{"compound": "gaseous WCl4(NH2)⁺", "system": "singlet, cation of: amidotetrachlorotungsten", "method": "ωB97X-D3(BJ)", "shortest W-Cl distance (center to ligand) [Å]": 2.199, "longest W-Cl distance (center to ligand) [Å]": 2.233, "W-N distance [Å]": 1.901, "smallest Cl-W-Cl angle [degrees]": 93, "largest Cl-W-Cl angle [degrees]": 168, "smallest Cl-W-N angle [degrees]": 84}
{"compound": "gaseous WCl4(OiPr)2", "method": "PBE0-D3(BJ)", "shortest W-Cl distance (centre to ligand) [Å]": 2.296, "longest W-Cl distance (centre to ligand) [Å]": 2.360, "W-O distance (centre to ligand) [Å]": 1.819, "intrinsic atomic orbital charge on the central W [e]": 1.59, "Bader charge on the central W [e]": 2.83}
{"compound": "gaseous WCl3(NMe2)3", "method": "PBE0-D3(BJ)", "shortest W-Cl distance (centre to ligand) [Å]": 2.359, "longest W-Cl distance (centre to ligand) [Å]": 2.390, "shortest W-N distance (centre to ligand) [Å]": 1.947, "longest W-N distance (centre to ligand) [Å]": 1.968, "intrinsic atomic orbital charge on the central W [e]": 1.47, "Bader charge on the central W [e]": 2.62}
{"compound": "gaseous WCl5(PMe3)⁺", "system": "singlet, cation of: pentachloro(trimethylphosphine)tungsten", "method": "ωB97X-D3(BJ)", "shortest W-Cl distance (center to ligand) [Å]": 2.226, "longest W-Cl distance (center to ligand) [Å]": 2.271, "W-P distance [Å]": 2.594, "smallest Cl-W-Cl angle [degrees]": 88, "largest Cl-W-Cl angle [degrees]": 165, "smallest Cl-W-P angle [degrees]": 78}